Computed values

Task: estimate the PBEsol result for V3Ni4 [I4/mmm].
Answer: enthalpy of formation -0.19 eV atom⁻¹

Q: What does PBEsol+DMFT give for V3FeAl2C2 [P3m1] (+2% biaxial strain in the (0001) plane)?
A: The long-time d-shell moment in the paramagnet (maximum over sites) is 1.007 μB, the largest instantaneous d-electron local moment is 1.945 μB and the quasiparticle mass enhancement is 1.898.